When monoclinic Ho3Co2Zn4 (C2/m, #12) is calculated with r2SCAN, the minimum magnon velocity v_min is 94 km s⁻¹. When orthorhombic CoSi (cobalt monosilicide) (Pnma, #62) is calculated with r2SCAN (remark: With all its spins parallel, the crystal lies 31 meV per spin above this order in r2SCAN, which is far less than in the model. So its spins don't follow the model, and none of these values can be relied on), the minimum magnon velocity v_min is 24 km s⁻¹. We ran r2SCAN on monoclinic Na2ScMoO4 (P2/m, #10) and found that its minimum magnon velocity v_min is 2.2 km s⁻¹. We ran r2SCAN on rhombohedral Mn2GaC (R-3m, #166) and found that its minimum magnon velocity v_min is 25 km s⁻¹. We ran r2SCAN on tetragonal BaAcCrO4 (I4mm, #107) and found that its minimum magnon velocity v_min is 0.25 km s⁻¹. When rhombohedral CrTiV2O6 (R3, #146) is calculated with r2SCAN, the minimum magnon velocity v_min is 17 km s⁻¹. We ran r2SCAN on orthorhombic VAu2 (Immm, #71) and found that its minimum magnon velocity v_min is 27 km s⁻¹. When Mg2MnTe3 (Cc) is calculated with r2SCAN, the minimum magnon velocity v_min is 0.10 km s⁻¹.